LuAcO3 in R-3c by HSE06 → net magnetic moment 0.00 μB per atom